Simulation summary

WC gives the B_C defect in MAX-phase Ti2GaC (25% B) a density of states within about 0.4 eV of the Fermi level of 0.465 states/eV per atom.